Within EAM (force field), Ni5Pt3Pd6Al2 (C2) is found to have a shear modulus (Hill average) of 54.17 GPa, a Young's modulus (Hill average) of 148.0 GPa, a highest zone-centre vibration of the computed cell of 312.0 cm⁻¹, an energy of mixing from Pt4Pd3Al and Ni4Pd3Al in the I4/mmm structure of -21.37 meV/atom, a Poisson's ratio (Hill average) of 0.366 and a longitudinal speed of sound in a polycrystal of 4.645 km/s.
Within BEEF-vdW, Sc3Mo4 (I4/mmm) is found to have a density of states within about 0.2 eV of the Fermi level of 0.991 states/eV per atom.
MoCrC (P3m1) was studied in r2SCAN, where its density of states within about 0.4 eV of the Fermi level equals 0.685 states/eV per atom.
Within LDA, a film, in (10-11) orientation, of PtAg2 (thickness ≈ 11 Å, indexed as {511} in the underlying cubic cell, Au substituted for the outermost Ag) is found to have a density of states within about 0.2 eV of the Fermi level of 0.403 states/eV per atom.
Mg2HfO4 (C2/m) was studied in MACE-MPA-0 (machine-learned potential), where its energy of formation equals -3.16 eV/atom.
Within r2SCAN, Ta2Nb (I4/mmm) is found to have a lattice constant a of 3.305 Å, a lattice constant c of 9.907 Å, a density of 13.96 g/cm³, a mean distance to the nearest neighbour of 2.853 Å and a shortest distance between two atoms of 2.853 Å.
Within SevenNet-l3i5 (machine-learned potential), the YbFe4Ge2(100) surface (P42/mnm) (t_film = 3.5 Å) is found to have a surface energy of 1.36 J/m2.
A nanosheet of CuSO4 (copper sulphate) was studied in r2SCAN, where its electron affinity equals 6.53 eV.
Within PET-OMat-S (machine-learned potential), a Br-for-As substitution in gallium arsenide (1 of 27 replaced) is found to have a substitution energy of 0.59 eV.
the CdIn2GeAs4(100) surface (I-42m) (t_film = 12.0 Å) was studied in r2SCAN, where its work function equals 3.92 eV.
A neutral iridium vacancy (V(Ir)) in MgFeIr2 (P4/mmm) (32 atoms/cell) was studied in PBEsol, where its density of states within about 0.4 eV of the Fermi level equals 0.855 states/eV per atom, its net spin moment of the cell equals 0.001 μB and its largest spin moment on one atom equals 2.256 μB.
Within r2SCAN, BaAl2Sn2 (I4/mmm) is found to have a density of states within about 0.2 eV of the Fermi level of 0.314 states/eV per atom.
Within PBEsol+D3, the (11-20) surface of CaMg2S3 (P-3m1) (9.4 Å film) is found to have an ionization energy of 4.38 eV.
Fe2AlCd11 (Cm) was studied in PBEsol, where its volume equals 19.2 Å³/atom.
the Ga3Bi(0001) surface (P63/mmc) (t_film = 4.6 Å) was studied in r2SCAN, where its work function equals 4.58 eV.
Neutral antisite gold on the indium sublattice (Au(In)) (9-fold site) in Ni3AuIn2 (P-6m2) (36-atom cell, μi = μi(pure element)) was studied in LDA (remark: doubtful: it includes the strain energy of another functional's geometry), where its defect formation energy equals 1.57 eV.
tetragonal strontium hafnium oxide (I4/mcm) was studied in SevenNet-0 (machine-learned potential), where its volume equals 13.9 Å³/atom.
Cr4AgZnTe2Se6 (R3m) was studied in HISS, where its net moment equals 0.79 μB/atom.
A neutral interstitial krypton atom (Kr(i)) in ordered Zr2Ge0.5Si0.5 (P4/mcc) (24 atoms/cell) was studied in HSE12s, where its density of states within about 0.4 eV of the Fermi level equals 0.395 states/eV per atom.
Within rev-vdW-DF2, stibnite antimony(III) sulfide (Pnma) is found to have a hole mass (harmonic mean over directions) of 0.910 m_e.
Within HSE06, the (11-20) surface of SrNiSi2 (R3m) (9.7 Å film) is found to have a work function of 3.36 eV.
TaMoS2Te2 (Pm) was studied in rVV10, where its bulk modulus equals 40 GPa.
Within HSE06, a gold atom occupying a platinum lattice site (Au(Pt)) (13-fold site) in Mg5Pt6Al (Immm) (1-in-12 replacement) (remark: doubtful: it includes the strain energy of another functional's geometry) is found to have a substitution energy of 1.13 eV.
Neutral antisite lutetium on the scandium sublattice (Lu(Sc)) in a sheet of LuScS2Br2 (36 atoms/cell) was studied in PBEsol, where its electron affinity equals 4.45 eV.